## Zn2In3GaO8 (R-3m), temperature: 300, bands: hse06, carriers: electrons, doping: 19
r²SCAN's bands fitted to HSE06's (with spin-orbit coupling) results
HSE06+SOC band gap of the bands used: 3.13 eV

## Al2GeS (I-42d)
r²SCAN's bands fitted to HSE06's (with spin-orbit coupling) results
HSE06+SOC band gap of the bands used: 1.75 eV

## trigonal cesium palladium carbide (Cs2PdC2) (P-3m1), temperature: 600, bands: hse06, carriers: electrons, doping: 19
r²SCAN's bands fitted to HSE06's (with spin-orbit coupling) results
HSE06+SOC band gap of the bands used: 2.49 eV

## trigonal bismuth telluride (Bi2Te3) (P-3m1), temperature: 600, bands: hse06, carriers: holes, doping: 19
r²SCAN's bands fitted to HSE06's (with spin-orbit coupling) results
HSE06+SOC band gap of the bands used: 0.12 eV

## hexagonal Na3HTe (P63/mmc)
r²SCAN's bands fitted to HSE06's (with spin-orbit coupling) results
HSE06+SOC band gap of the bands used: 3.26 eV

## rhombohedral rhodium iridium sulfide (RhIrS3) (R-3), temperature: 600, bands: hse06, carriers: electrons, doping: 19
r²SCAN's bands fitted to HSE06's (with spin-orbit coupling) results
HSE06+SOC band gap of the bands used: 1.57 eV

## rhombohedral indium sulfide (In2S3) (R-3c)
r²SCAN's bands fitted to HSE06's (with spin-orbit coupling) results
HSE06+SOC band gap of the bands used: 1.47 eV

## hexagonal potassium tin antimonide (KSnSb) (P63mc), temperature: 300, bands: hse06, carriers: electrons, doping: 19
r²SCAN's bands fitted to HSE06's (with spin-orbit coupling) results
HSE06+SOC band gap of the bands used: 0.64 eV

## MoTe2 (R-3m), temperature: 600, bands: hse06, carriers: holes, doping: 19
r²SCAN's bands fitted to HSE06's (with spin-orbit coupling) results
HSE06+SOC band gap of the bands used: 1.20 eV

## hexagonal rubidium tin antimonide (RbSnSb) (P63mc), temperature: 600, bands: hse06, carriers: electrons, doping: 19
r²SCAN's bands fitted to HSE06's (with spin-orbit coupling) results
HSE06+SOC band gap of the bands used: 0.50 eV

## tetragonal Hf4Zr6Co9AuSn2Bi8 (P-4), temperature: 900, bands: hse06, carriers: electrons, doping: 19
r²SCAN's bands fitted to HSE06's (with spin-orbit coupling) results
HSE06+SOC band gap of the bands used: 1.13 eV

## rhombohedral lanthanum cobalt tin antimonide (LaCo4Sn3Sb9) (R3), temperature: 600, bands: hse06, carriers: electrons, doping: 19
r²SCAN's bands fitted to HSE06's (with spin-orbit coupling) results
HSE06+SOC band gap of the bands used: 0.40 eV

## sulvanite-type Cu3VTe4, temperature: 600, bands: hse06, carriers: electrons, doping: 19
r²SCAN's bands fitted to HSE06's (with spin-orbit coupling) results
HSE06+SOC band gap of the bands used: 1.05 eV

## trigonal BaTlBi intermetallic (P3m1), temperature: 300, bands: hse06, carriers: holes, doping: 19
r²SCAN's bands fitted to HSE06's (with spin-orbit coupling) results
HSE06+SOC band gap of the bands used: 0.19 eV

## rhombohedral Sb2TeSe2 (R3m), temperature: 600, bands: hse06, carriers: electrons, doping: 19
r²SCAN's bands fitted to HSE06's (with spin-orbit coupling) results
HSE06+SOC band gap of the bands used: 0.32 eV

## orthorhombic barium mercury telluride (Ba2HgTe3) (Pnma), temperature: 900, bands: hse06, carriers: holes, doping: 19
r²SCAN's bands fitted to HSE06's (with spin-orbit coupling) results
HSE06+SOC band gap of the bands used: 1.27 eV

## cubic beryllium arsenide (Be3As2) (Ia-3), temperature: 900, bands: hse06, carriers: holes, doping: 19
r²SCAN's bands fitted to HSE06's (with spin-orbit coupling) results
HSE06+SOC band gap of the bands used: 1.15 eV

## orthorhombic thallium tantalum sulfide (TlTaS3) (Pnma), temperature: 600, bands: hse06, carriers: electrons, doping: 19
r²SCAN's bands fitted to HSE06's (with spin-orbit coupling) results
HSE06+SOC band gap of the bands used: 0.92 eV

## monoclinic Te5Se (P2/c), temperature: 300, bands: hse06, carriers: holes, doping: 19
r²SCAN's bands fitted to HSE06's (with spin-orbit coupling) results
HSE06+SOC band gap of the bands used: 1.08 eV

## orthorhombic radium barium cerium arsenide (RaBaCe2As4) (Imma), temperature: 600, bands: hse06, carriers: holes, doping: 19
r²SCAN's bands fitted to HSE06's (with spin-orbit coupling) results
HSE06+SOC band gap of the bands used: 0.91 eV

## rhombohedral yttrium bismuth telluride (YBiTe3) (R-3m), temperature: 600, bands: hse06, carriers: holes, doping: 19
r²SCAN's bands fitted to HSE06's (with spin-orbit coupling) results
HSE06+SOC band gap of the bands used: 0.36 eV

## cubic ThCoBi intermetallic (F-43m), temperature: 900, bands: hse06, carriers: holes, doping: 19
r²SCAN's bands fitted to HSE06's (with spin-orbit coupling) results
HSE06+SOC band gap of the bands used: 0.97 eV

## tetragonal zinc gold gallium telluride (Zn2AuGaTe4) (I-42m), temperature: 600, bands: hse06, carriers: holes, doping: 19
r²SCAN's bands fitted to HSE06's (with spin-orbit coupling) results
HSE06+SOC band gap of the bands used: 1.09 eV

## SnGeTe2 (P63mc)
r²SCAN's bands fitted to HSE06's (with spin-orbit coupling) results
HSE06+SOC band gap of the bands used: 0.38 eV

## hexagonal cadmium iodide (CdI) (P63/mmc), temperature: 600, bands: hse06, carriers: holes, doping: 19
r²SCAN's bands fitted to HSE06's (with spin-orbit coupling) results
HSE06+SOC band gap of the bands used: 2.50 eV

## Cu2SiTe3 (Cc), temperature: 900, bands: hse06, carriers: holes, doping: 19
r²SCAN's bands fitted to HSE06's (with spin-orbit coupling) results
HSE06+SOC band gap of the bands used: 0.83 eV

## monoclinic lead sulfide (Pb2S5) (C2), temperature: 300, bands: hse06, carriers: holes, doping: 19
r²SCAN's bands fitted to HSE06's (with spin-orbit coupling) results
HSE06+SOC band gap of the bands used: 1.58 eV

## cubic potassium zinc tin antimonide (K2Zn3Sn2Sb6) (I-43m), temperature: 600, bands: hse06, carriers: holes, doping: 19
r²SCAN's bands fitted to HSE06's (with spin-orbit coupling) results
HSE06+SOC band gap of the bands used: 0.79 eV

## rhombohedral Na6LaBi3 intermetallic (R-3m), temperature: 900, bands: hse06, carriers: electrons, doping: 19
r²SCAN's bands fitted to HSE06's (with spin-orbit coupling) results
HSE06+SOC band gap of the bands used: 0.29 eV

## tetragonal thallium indium gallium telluride (Tl2InGaTe4) (P42/mcm)
r²SCAN's bands fitted to HSE06's (with spin-orbit coupling) results
HSE06+SOC band gap of the bands used: 0.77 eV

## InGa3O6 (R-3), temperature: 300, bands: hse06, carriers: electrons, doping: 19
r²SCAN's bands fitted to HSE06's (with spin-orbit coupling) results
HSE06+SOC band gap of the bands used: 3.90 eV

## ScSiTe3 (R-3), temperature: 900, bands: hse06, carriers: electrons, doping: 19
r²SCAN's bands fitted to HSE06's (with spin-orbit coupling) results
HSE06+SOC band gap of the bands used: 1.05 eV